PBEsol on HSE06 geometries predicts that interstitial H (charge -1; 3.0 Å into the Si from the interface; nearest its centre are H at 0.0 Å, Si at 1.7 Å and Si at 2.3 Å) in a stack of SiO2/Si(111) interface (remark: atoms' shifts narrowly missed their lab check; one small model of the interface) has an initial-state Si 2p binding energy shift due to the defect, for a single atom 1.7 Å from the defect centre of -0.45 eV, an initial-state Si 2p binding energy shift due to the defect, for a single atom 2.3 Å from the defect centre of -0.45 eV, an initial-state Si 2p binding energy shift due to the defect, for a single atom 2.5 Å from the defect centre of -0.41 eV, a defect-induced Si 2p core-level binding energy shift (initial-state approximation, mean of 3 atoms at 2.6 Å from the defect centre) of -0.45 eV, an initial-state Si 2p binding energy shift due to the defect, for a single atom 2.7 Å from the defect centre of -0.47 eV and a defect-induced Si 2p core-level binding energy shift (initial-state approximation, mean of 3 atoms at 2.9 Å from the defect centre) of -0.33 eV.